Calculated properties

1. NbW2Mo (P2/m): SevenNet-0 (machine-learned potential) Hill shear modulus 41.63 GPa, VRH-averaged elastic modulus E 118.6 GPa, Poisson's ratio (Voigt–Reuss–Hill average) 0.425, v$_L$ (polycrystal) 4.777 km/s, isotropic aggregate V$_S$ 1.728 km/s, elastic Debye temperature θ$_D$ 229.2 K
2. SbTaP2I2 (P-6m2), at 0.5 GPa: PBE+D3(BJ) lattice parameter along the a axis 3.811 Å, lattice parameter c 12.47 Å, ρ$_{calc}$ 6.547 g/cc, average nearest-neighbor distance 2.769 Å, shortest Ta–X distance (X in the first shell) 2.486 Å, distance from tantalum to the furthest atom in its first coordination sphere 2.486 Å